Task: estimate the r2SCAN+rVV10//rev-vdW-DF2 result for the reaction Co(acac)3* → Co(CH3C(O)CHC(CH2)O)(acac)2* + H* on Si-terminated CoSi2(111) precovered with 4.0 I per nm² (1.49 nm² cell, acac: acetylacetonate) (remark: the same calculation in rev-vdW-DF2 missed its lab check on clean surfaces' barriers; it binds differently on the clean surface).
Answer: coverage-induced shift of the transition-state energy from its clean-surface value, both relative to the gas phase 0.89 eV

Task: estimate the PBEsol result for the band of the rock of CH2 bonded to C and three Ru (one mode per cell) at the reacting site before the step ZnEt* → Zn* + Et* (earlier: ZnEt2 dissociates at its bond to Et) on clean Ru(0001) surface (1.0 nm² cell) (remark: such values missed their lab check in r2SCAN+rVV10).
Answer: harmonic vibrational frequency 585 cm⁻¹

Task: estimate the r2SCAN result for an In atom (with a share of the trapped electrons; neighbours O at 2.16, 2.19, 2.22 and 2.28 Å; nearest metal In at 2.95 Å; 2.94 Å from the defect) at interstitial H (charge -1; as a hydroxyl; nearest metals In at 2.4 Å, In at 2.5 Å, In at 2.7 Å, In at 2.9 Å and Ga at 3.2 Å) in amorphous In-Ga-Zn-O (In:Ga:Zn = 10:1:1) (remark: a learned potential made the glass; it may ionize in a larger cell; metals trap two of the electrons, and in HSE06 such forms are almost never as stable as charge +1; includes a lasting rearrangement of the glass).
Answer: defect-induced increase in the s-electron population of the atom's sphere 0.13

Q: What does LAK on r2SCAN geometries give for a Ga atom (bonded to 4 O; 3.76 Å from the defect) at interstitial H (charge +1; as a hydroxyl; nearest metals Ga at 2.4 Å, Ga at 2.5 Å, Ga at 2.5 Å, Zn at 3.0 Å and Ga at 3.1 Å) in amorphous gallium zinc oxide with an atomic Ga:Zn ratio of 5:1 (remark: such values missed their lab check; a learned potential made the glass; the sign means little, as η is near 1)?
A: The ⁷¹Ga quadrupolar coupling constant C_Q is -30.1 MHz.

Q: What does RPBE ΔSCF on r2SCAN+rVV10 geometries give for a C atom (in CO; bonded to O, and to 3 Ni of the surface) of the adsorbed product of the step CoCp(CO)2 → Co(C5H5)(CO)* + CO* on clean Ni(111) surface (coverage 1.20 per nm²) (remark: not checked against measurements; the product may have lower forms)?
A: The vacuum-referenced C 1s binding-energy shift ΔEb (adsorbate-free work function φ added) from C attached to O and Co in gaseous (η⁵-C₅H₅)Co(CO)₂ is -2.41 eV.

Task: estimate the r2SCAN+rVV10 result for perovskite BaZrO3 with 1 In for Zr and 1 interstitial H in 8 formula units (lowest arrangement found, stress-free, space group Pm) (remark: not checked against measurements).
Answer: greatest distance of any O atom from its ideal site 0.38 Å, average H bond length 0.973 Å, minimum bond length around H 0.973 Å and ECN of H 1

Q: What does PBEsol give for layered hexagonal (held flat) AlN with Sr on 8.33% of the cation sites and Hf on 8.33% of the cation sites (stress-free, one quasi-random Al40Sr4Hf4N48 cell) (remark: not checked against measurements)?
A: The cell length a is 3.416 Å and the cell parameter c is 4.325 Å.

Q: What does DD-PBE0 on HSE06 geometries give for Ca on Zr's site next to a vacancy of O in monoclinic ZrO2 (space group P21/c) (charge -1, spin 1/2, on the O site with 3 Zr at a mean 2.09 Å, about C1 symmetry, nucleus: Zr with 7 O at 2.06 to 2.27 Å, 3.4 Å from the atom with the most spin) (remark: hardly checked against measurements for such a metal; the orbital term is left out, and may be large; the isotropic part lacks core polarization)?
A: The Zr-91 spin-dipolar hyperfine constant A_dip (A∥ = A_iso + 2A_dip) is 0.45 MHz.

Task: estimate the r2SCAN result for an added Ge atom in a-Si2N2O (charge +2, Fermi level at mid-gap, mean over cells' lowest sites) (remark: not checked against measurements; a learned potential made the glass; the guest binds to a flaw of the glass in some cells).
Answer: formation energy in the Ge-rich limit (bulk Ge reference) 3.32 eV and solution energy (atomic Ge reference) -0.56 eV

Task: estimate the r2SCAN result for a freestanding 3 nm thick membrane with (10-10) surface orientation, made of Al3Pd2 (space group P-3m1) (25 atomic layers, both faces Al-terminated).
Answer: Fermi-level DOS per atom 0.225 states/(eV atom)

Task: estimate the r2SCAN with a full core hole result for an O atom (neighbours Ga at 1.78 Å (which has 4 O), Ga at 1.83 Å (4 O), Zn at 2.00 Å (4 O)) in amorphous gallium zinc oxide with an atomic Ga:Zn ratio of 1:5 (defect-free, quenched sample 1, 1 eV broadening, energy scale calibrated to ZnO's measured peak) (remark: not checked against measurements; a learned potential made the glass).
Answer: O K-edge XAS peak cross-section (1st of 3 peaks) 1.14 Mb, O K-edge XANES peak height (absolute cross section, 2nd of 3 peaks) 0.62 Mb and absolute height of the 3rd of 3 oxygen K-edge absorption peaks 0.38 Mb

Q: What does HSE06 at r2SCAN's lattice give for N on O's site next to a vacancy of Al in alpha-Al2O3 (space group R-3c) (charge -1, C1 symmetry)?
A: The length of the defect's N-O bond is 1.412 Å.